First-principles data

When VSi2C2Sn (P3m1, no. 156) is calculated with GGA-PBEsol, the E_form is 0.57 eV/atom.
When YSc2InN4 (I4/mmm, no. 139) is calculated with SevenNet-l3i5 (machine-learned potential), the bulk modulus B is 176 GPa.